Simulation summary

free-standing (010) slab of monoclinic (P21/c) HfO₂ with 3 cation layers, bare by r2SCAN+rVV10 (remark: not checked against measurements; it may have no barrier to the lower form; only metastable) => σ_surf along the 5.09 Å cell vector (tension-positive convention) 2.28 N/m, surface stress component perpendicular to the 5.09 Å axis (positive in tension) 4.58 N/m, absolute in-plane shear surface stress parallel to the 5.09 Å cell edge 3.07 N/m